formula, space group, system, method, remark, result, measured
Hf2Ni4ZnGa, P-3m1, -, LAK, -, optical reflectivity at a wavelength of 589 nm 46.46 %; index of refraction at 589 nm 2.568; extinction coefficient at 589 nm 2.541; index of refraction at 193 nm 1.472; extinction coefficient at 193 nm 2.236, -
Bi3 Ga4 P1, "P-43m, no. 215", -, r²SCAN, -, optical reflectivity at a wavelength of 589 nm 38.14 %; index of refraction at 589 nm 3.656; extinction coefficient at 589 nm 1.401; index of refraction at 193 nm 0.925; extinction coefficient at 193 nm 2.230, -
NaPrRuH6 (sodium praseodymium ruthenium hydride), "F-43m, no. 216", -, r²SCAN, -, optical reflectivity at a wavelength of 589 nm 17.24 %; index of refraction at 589 nm 2.420; extinction coefficient at 589 nm 0.027; index of refraction at 193 nm 1.874; extinction coefficient at 193 nm 1.916, -
intermetallic NiPtAl2, "P4/mmm, no. 123", -, GGA-PBEsol, -, optical reflectivity at a wavelength of 589 nm 57.15 %; index of refraction at 589 nm 2.179; extinction coefficient at 589 nm 3.199; index of refraction at 193 nm 1.901; extinction coefficient at 193 nm 1.952, -
As1 Cu3 S4, "Pc, no. 7", -, GGA-PBEsol, doubtful: it relaxed to a cell whose proportions differ from the given one's by over 8%, optical reflectivity at a wavelength of 589 nm 28.57 %; index of refraction at 589 nm 2.954; extinction coefficient at 589 nm 0.954; index of refraction at 193 nm 2.009; extinction coefficient at 193 nm 1.935, "As1 Cu3 S4 (enargite, Pmn21): refractive index 3.12 (greatest principal value)"
C1 Hf1 N1 Zr1, "P4mm, no. 99", -, GGA-PBEsol, doubtful: two programs disagree under PBEsol, optical reflectivity at a wavelength of 589 nm 28.97 %; extinction coefficient at 589 nm 1.511, -
BeAu2F4 (beryllium gold fluoride), "I-42m, no. 121", in the BeAg2F4 lattice, r²SCAN, -, optical reflectivity at a wavelength of 589 nm 11.89 %; index of refraction at 589 nm 2.029; extinction coefficient at 589 nm 0.194; index of refraction at 193 nm 1.692; extinction coefficient at 193 nm 0.466, -
Mo3PtB4 (molybdenum platinum boride), "Pmmm, no. 47", +1% [100] uniaxial strain, GGA-PBEsol, -, optical reflectivity at a wavelength of 589 nm 58.74 %; index of refraction at 589 nm 3.120; extinction coefficient at 589 nm 3.643; index of refraction at 193 nm 1.978; extinction coefficient at 193 nm 2.162, -
S2 Sb2 Se1, "Immm, no. 71", -, GGA-PBEsol, -, optical reflectivity at a wavelength of 589 nm 60.77 %; index of refraction at 589 nm 4.459; extinction coefficient at 589 nm 3.957; index of refraction at 193 nm 1.016; extinction coefficient at 193 nm 1.344, -
intermetallic Rb2Au6SnPb, "R3m, no. 160", -, r²SCAN, -, optical reflectivity at a wavelength of 589 nm 46.51 %; index of refraction at 589 nm 2.577; extinction coefficient at 589 nm 2.545; index of refraction at 193 nm 1.027; extinction coefficient at 193 nm 1.365, -
Cd2Zn3S4Te, R3m, on the lattice of Mg2Zn3S4Te, GGA-PBEsol, -, optical reflectivity at a wavelength of 589 nm 24.42 %; index of refraction at 589 nm 2.944; extinction coefficient at 589 nm 0.158; index of refraction at 193 nm 1.905; extinction coefficient at 193 nm 2.005, -
Al2 B6 N5 P3, "P3m1, no. 156", -2% [1-100] uniaxial strain, TM, -, optical reflectivity at a wavelength of 589 nm 22.79 %; index of refraction at 589 nm 2.826; extinction coefficient at 589 nm 0.039; index of refraction at 193 nm 3.009; extinction coefficient at 193 nm 1.565, -
AuSbSn, R-3m, -, BEEF-vdW, -, optical reflectivity at a wavelength of 589 nm 70.86 %; index of refraction at 589 nm 2.163; extinction coefficient at 589 nm 4.437; index of refraction at 193 nm 0.650; extinction coefficient at 193 nm 1.908, -
intermetallic CrRhNi2, "F222, no. 22", (001) in-plane biaxial strain of -1.2%, GGA-PBEsol, doubtful: it relaxed to a cell whose proportions differ from the given one's by over 8%, optical reflectivity at a wavelength of 589 nm 75.30 %; index of refraction at 589 nm 3.650; extinction coefficient at 589 nm 6.122; index of refraction at 193 nm 0.890; extinction coefficient at 193 nm 2.067, -
intermetallic Cr3Ni, "Pm-3n, no. 223", (001) in-plane biaxial strain of +1%, MS-PBEl, -, optical reflectivity at a wavelength of 589 nm 70.76 %; index of refraction at 589 nm 3.414; extinction coefficient at 589 nm 5.217; index of refraction at 193 nm 0.870; extinction coefficient at 193 nm 2.358, -
Nb6Cr2Sn, Imm2, +1.5% biaxial strain in the (001) plane, r²SCAN, -, optical reflectivity at a wavelength of 589 nm 60.01 %; index of refraction at 589 nm 3.563; extinction coefficient at 589 nm 3.849; index of refraction at 193 nm 1.109; extinction coefficient at 193 nm 2.809, -